Computed values

Crystal, Symmetry, System, Functional, Remark, Result, experimental value
W2V2CN3, "Cmmm, orthorhombic", -, r2SCAN, -, density of states within about 0.2 eV of the Fermi level 0.701 states/eV per atom, -
K2CuIrH6, "P-3m1, trigonal", -, HSE06, -, volume 14.2 Å³ per atom, -
InAlPAs, "P3m1, trigonal", shear strain of +3% between the [1-100] and [0001] directions, TASK, -, theoretical band gap 1.90 eV, -
HfZr2Nb6Mo3, "Cmmm, orthorhombic", -, MACE-MPA-0 (machine-learned potential), -, transverse speed of sound in a polycrystal 1.818 km/s; elastic Debye temperature 232.2 K, -
Ba3Y, "Pmm2, orthorhombic", -, r2SCAN, -, energy of formation 0.23 eV per atom, -
Ba2IrCu, "R3m, rhombohedral", at 1 GPa, PBEsol, -, lowest optical phonon at the zone centre (negative if imaginary) 60.06 cm⁻¹, -
Bi3S3O2, "I4/mmm, tetragonal", -3% axial strain in the [100] direction, r2SCAN+D3(BJ)-ATM, -, theoretical band gap 0.22 eV, -
ZrSi2C3, "Imm2, orthorhombic", +1.5% axial strain in the [010] direction, HSE06, -, longest distance from C to its first shell of neighbours 2.146 Å; mean transverse strain -0.555 %, -
Ni4Au, R-3m, at 2 GPa, r2SCAN, -, net moment 0.59 μB per atom, -
BaSrAu4Ag2Zn4, "C2/m, monoclinic", at 1.5 GPa, r2SCAN, -, theoretical band gap 0.00 eV, -
RbSnSb, R3m, -, LDA, -, volume 36.3 Å³ per atom, -
SrAuSn, P63/mmc, -, PBEsol, doubtful: it relaxed to a cell whose proportions differ from the given one's by over 8%, bulk modulus 43 GPa, -
Cd4HgTe5, R3m, -, PET-MAD-S 1.6 (machine-learned potential), -, elastic constant C44 7.11 GPa; Poisson's ratio (Hill average) 0.390; longitudinal speed of sound in a polycrystal 2.842 km/s; transverse speed of sound in a polycrystal 1.206 km/s; elastic Debye temperature 123.8 K, -
Sr2WCO6, "P-1, triclinic", -, r2SCAN, -, bulk modulus 136 GPa, -
Zr2Se, "P63/mmc, hexagonal", (11-20) in-plane biaxial strain of +1.5%, PBEsol, without LO-TO splitting, top optical phonon 234 cm⁻¹, -
ScCu4In, "F-43m, cubic", -, HSE06, without LO-TO splitting, top optical phonon 293 cm⁻¹, -
LaYTl2S4, P2/m, -, MS1, -, energy of formation -1.59 eV per atom, -
Sc3In3AlN7, "R3m, rhombohedral", -, r2SCAN, -, energy of formation -1.03 eV per atom, -
MoZrSnSe6, "R3, rhombohedral", -, r2SCAN+rVV10, -, density 5.824 g/cm³; mean distance to the nearest neighbour 2.582 Å; lattice constant a 6.572 Å; lattice constant c 17.83 Å; mean distance from the Mo site to its 6 nearest neighbours 2.561 Å, -
CuAl3, "Pm-3m, cubic", -, r2SCAN, -, density 4.086 g/cm³; mean distance to the nearest neighbour 2.748 Å; lattice constant a 3.887 Å; mean distance from the Cu site to its 12 nearest neighbours 2.748 Å, -
Y2SbO2, I4/mmm, -, PBEsol, -, lowest optical phonon at the zone centre (negative if imaginary) 72.11 cm⁻¹, -
Ba2LiAuAs2, "P-6m2, hexagonal", -, PBEsol, -, lowest optical phonon at the zone centre (negative if imaginary) 63.31 cm⁻¹, -
NaAlS2, R3m, -, HSE06, -, theoretical smallest direct gap 4.037 eV, -
RuIn3, "P42/mnm, tetragonal", "uniaxially strained by +2.4% along [110], zero transverse strain", rMS-RPBEl, -, "energy relative to the unstrained cell 5.946 meV/atom; uniaxial stress, positive in tension 3.674 GPa", -
D03 Mg3Y, Fm-3m, -, vdW-DF-cx, -, volume 24.2 Å³ per atom, -
Pd4Se, P-421c, +3.6% uniaxial strain along [001], PET-OMAD-S (machine-learned potential), -, "energy relative to the unstrained cell 4.344 meV/atom; uniaxial stress, positive in tension 2.299 GPa", -
Sr6HfO8, "Fm-3m, cubic", -, PBEsol, -, shear modulus (Hill average) 58.78 GPa; Young's modulus (Hill average) 145.8 GPa; elastic constant C11 176.6 GPa; elastic constant C12 51.91 GPa; elastic constant C44 56.51 GPa, -
rhombohedral LAO, "R-3c, rhombohedral", -, LDA, -, theoretical band gap 3.91 eV, band gap = 5.6 eV (perovskite)
RhNiP, "F-43m, cubic", -, PBEsol, -, bulk modulus 230 GPa, -
BaAl2Ga2, "I4/mmm, tetragonal", -, PBEsol, -, volume 21.8 Å³ per atom, -
K2SrCdBiSb, I212121, -, r2SCAN, -, bulk modulus 20 GPa, -
ScIn2Al, "P4/mmm, tetragonal", -, PBEsol, -, "resistivity times mean free path, ρλ (in the basal plane) 11.39 10⁻¹⁶ Ω m²; resistivity times mean free path, ρλ (along c) 13.13 10⁻¹⁶ Ω m²; Poisson's ratio (Hill average) 0.277; longitudinal speed of sound in a polycrystal 4.482 km/s; transverse speed of sound in a polycrystal 2.489 km/s; elastic Debye temperature 302.8 K", -